Calculations on monoclinic PbSnGe₃Si₃ (Pm, #6) ((001) plane strained biaxially by -1.6%) with SevenNet-0 (machine-learned potential) (remark: without LO-TO splitting) yield a highest phonon wavenumber at q = 0 (without LO–TO splitting) of 346 cm^-1. With GAM, we obtain for tetragonal Cu₆PdRh (P4/mmm, #123) a ΔEf of -0.04 eV/atom. With vdW-DF2, we obtain for trigonal ReWS₃Se (P3m1, #156) a volume per atom of 21.0 Å³/atom. With HSE06 hybrid DFT, we obtain for Mg2HfZrAu4 (P4/mmm) (on the lattice of Mg2HfZrRh4) a DOS near EF (about ±0.2 eV) of 0.354 states/eV per atom. Calculations on monoclinic AuAg₃CsRbP₂ (Cm, #8) with HSE06 hybrid DFT (remark: doubtful: it includes the strain energy of another functional's geometry) yield a formation energy referenced to the I4̄m2 phases of RbCsAu₄P₂ and RbCsAg₄P₂ of -1.433 meV/atom. Calculations on Y4N2Br3Cl3 (Cm) with HSE06 hybrid DFT yield a ΔEf of -2.21 eV/atom. Calculations on RuAsSe (P21/c) (on the lattice of FeAsSe) with r2SCAN meta-GGA (remark: without LO-TO splitting) yield a highest phonon wavenumber at q = 0 (without LO–TO splitting) of 370 cm^-1. Calculations on tetragonal CrV₅ (P4/mmm, #123) with HSE06 hybrid DFT yield a ΔEf of 0.14 eV/atom.